Computed values

DFT-r2SCAN gives CuNi3O6 (P-1) a G of 48 GPa and a modulus of elasticity in tension of 125 GPa. derived from HSE06, and from the study of self-trapping (r²SCAN+rVV10, with the carrier's self-interaction removed), with any spin-orbit correction gives Li7NbO6 (R3) a theoretical separation of the self-trapped hole level from the CBM (any SOC correction included in the gap) of 3.06 eV.